Simulation summary

| formula | space group | theory | result |
|---|---|---|---|
| IrOsFe2 | Fm-3m | DFT-r2SCAN | largest atomic moment 3.19 μB; magnetisation 0.00 T; size of the spin polarisation at Fermi level 0.0 %; lead of parallel spins over the best other order -235 meV per magnetic atom |
| AgGaSiS4 | I-4 | DFT-HSE06 | calculated band gap 3.44 eV |